tetragonal Fe$_{4}$RuSi$_{7}$ (I4/mmm) (dopant pair: middle) was studied in LDA, where its DOS within ~0.4 eV of E$_{F}$ equals 0.701 states/eV per atom, its total spin magnetic moment of the cell equals 0.011 μB and its maximum site-projected spin moment equals 0.003 μB.

S replacing O (S$_{\mathrm{O}}$) (site 1 of 4) in orthorhombic MgW$_{2}$O$_{6}$ (Pmn2$_{1}$) (1 of 24 replaced) was studied in N12, where its DOS within ~0.4 eV of E$_{F}$ equals 0.347 states/eV per atom.

A neutral missing Se atom (v$_{\mathrm{Se}}$) (site 7 of 8) in triclinic ordered NbW$_{0.5}$Mo$_{0.5}$Se$_{4}$ (P1) (supercell of 24 atoms) was studied in r²SCAN-L (remark: doubtful: the cells may differ in a second way, such as a distortion that only some of them made, so their differences needn't come from the stated change), where its DOS within ~0.4 eV of E$_{F}$ equals 0.377 states/eV per atom.

Within BEEF-vdW, a neutral missing La atom (v$_{\mathrm{La}}$) (8-fold site) in monoclinic La$_{2}$CoGe$_{2}$ (C2/m) (supercell of 30 atoms) is found to have a DOS within ~0.4 eV of E$_{F}$ of 0.910 states/eV per atom.

Zr replacing Nb (Zr$_{\mathrm{Nb}}$) in tetragonal CaNb$_{2}$Ru$_{3}$ (P4/mmm) (1 of 8 replaced) was studied in HISS, where its DOS within ~0.4 eV of E$_{F}$ equals 0.154 states/eV per atom.

Within r²SCAN+SOC, Hf2InTe4 (P2/m) is found to have a DOS within ~0.4 eV of E$_{F}$ of 0.434 states/eV per atom.

A neutral missing Al atom (v$_{\mathrm{Al}}$) (2-fold site) in hexagonal BaFe$_{2}$Al$_{9}$ (P6/mmm) (supercell of 24 atoms) was studied in r²SCAN, where its DOS within ~0.4 eV of E$_{F}$ equals 0.406 states/eV per atom, its spin polarization near E$_{F}$ equals -43.11 %, its total spin magnetic moment of the cell equals 5.943 μB and its maximum site-projected spin moment equals 1.784 μB.

Within r²SCAN+D3(BJ)-ATM, orthorhombic ScTi$_{3}$ (Pmmn) is found to have a DOS within ~0.4 eV of E$_{F}$ of 1.110 states/eV per atom.

A neutral missing Mg atom (v$_{\mathrm{Mg}}$) in tetragonal BaMgCu (P4/nmm) (supercell of 24 atoms) was studied in HSEsol, where its DOS within ~0.4 eV of E$_{F}$ equals 0.615 states/eV per atom.

Within PBEsol, tetragonal La$_{5}$Pd$_{2}$Au (I4/mcm) is found to have a DOS within ~0.4 eV of E$_{F}$ of 1.120 states/eV per atom.

Within r²SCAN+rVV10, monoclinic Mg$_{6}$Pt$_{5}$Au (P2/m) is found to have a DOS within ~0.4 eV of E$_{F}$ of 0.228 states/eV per atom.

A neutral interstitial C atom (C$_{\mathrm{i}}$) in hexagonal IrCu$_{3}$ (P6$_{3}$/mmc) (supercell of 24 atoms) was studied in r²SCAN, where its DOS within ~0.4 eV of E$_{F}$ equals 0.692 states/eV per atom.